With r2SCAN+rVV10, we obtain for Sn$_{19}$Al$_4$Ba$_4$ (I$\bar{4}$3m) a calculated band-gap energy of 0.00 eV.
Calculations on Ti6PdSb (Fm-3m) with r²SCAN yield a mean atomic volume of 16.9 Å³/atom.